Q: What does r²SCAN+U give for VCa$_2$O$_3$ (space group Immm)?
A: The electron density-of-states effective mass is 1.6 m0, the effective DOS N$_c$ (T = 300 K) is 5e+19 cm⁻³, the energy separation to the next conduction band of the same spin is 0.27 eV, the effective mass of a hole (m*$_h$) is 5.7 m0, the hole density-of-states effective mass is 9.7 m0 and the hole effective density of states (Nv) at room temperature is 7.6e+20 cm⁻³.

Q: What does r²SCAN+rVV10 give for Cs2ReO3Cl3 (space group Pnma)?
A: The electron density-of-states effective mass is 11 m0, the effective DOS N$_c$ (T = 300 K) is 9.3e+20 cm⁻³, the energy distance from the lowest conduction band to the next is 0.00 eV, the effective mass of a hole (m*$_h$) is 2.1 m0, the hole density-of-states effective mass is 8.6 m0 and the hole effective density of states (Nv) at room temperature is 6.3e+20 cm⁻³.

Task: estimate the r²SCAN+rVV10 result for RuCs$_2$Br$_2$F$_4$ (space group Fmmm).
Answer: electron density-of-states effective mass 12 m0, effective DOS N$_c$ (T = 300 K) 1.1e+21 cm⁻³, energy separation to the next conduction band of the same spin 0.28 eV, effective mass of a hole (m*$_h$) 4.2 m0, hole density-of-states effective mass 4.6 m0 and hole effective density of states (Nv) at room temperature 2.5e+20 cm⁻³

Task: estimate the r²SCAN+rVV10 result for C$_6$H$_{13}$FO$_5$ (space group P2$_1$).
Answer: electron density-of-states effective mass 4.3 m0, effective DOS N$_c$ (T = 300 K) 2.3e+20 cm⁻³, energy distance from the lowest conduction band to the next 0.26 eV, effective mass of a hole (m*$_h$) 6.4 m0, hole density-of-states effective mass 8.4 m0 and hole effective density of states (Nv) at room temperature 6.2e+20 cm⁻³

Task: estimate the r²SCAN+rVV10 result for ZnSrCl$_4$ (space group I4$_1$/a).
Answer: electron density-of-states effective mass 0.43 m0, effective DOS N$_c$ (T = 300 K) 7.1e+18 cm⁻³, energy distance from the lowest conduction band to the next 1.36 eV, effective mass of a hole (m*$_h$) 3.4 m0, hole density-of-states effective mass 6.2 m0 and hole effective density of states (Nv) at room temperature 3.9e+20 cm⁻³

Q: What does r²SCAN+rVV10 give for IrCaF$_6$ (space group C2/m)?
A: The electron density-of-states effective mass is 30 m0, the effective DOS N$_c$ (T = 300 K) is 4.2e+21 cm⁻³, the energy separation to the next conduction band of the same spin is 2.44 eV, the effective mass of a hole (m*$_h$) is 35 m0, the in-plane hole effective mass is 26 m0 and the hole density-of-states effective mass is 21 m0.

Task: estimate the r²SCAN+rVV10 result for potassium calcium chloride (KCaCl$_3$) (space group Cmcm).
Answer: electron density-of-states effective mass 1.0 m0, effective DOS N$_c$ (T = 300 K) 2.5e+19 cm⁻³, energy distance from the lowest conduction band to the next 0.12 eV, effective mass of a hole (m*$_h$) 3.1 m0, hole density-of-states effective mass 2.7 m0 and hole effective density of states (Nv) at room temperature 1.1e+20 cm⁻³

Q: What does DFT-r2SCAN give for orthorhombic yttrium molybdate (space group Pbcn)?
A: The electron density-of-states effective mass is 3.4 m0, the effective DOS N$_c$ (T = 300 K) is 1.5e+20 cm⁻³, the energy distance from the lowest conduction band to the next is 0.00 eV, the effective mass of a hole (m*$_h$) is 11 m0, the hole density-of-states effective mass is 11 m0 and the hole effective density of states (Nv) at room temperature is 8.7e+20 cm⁻³.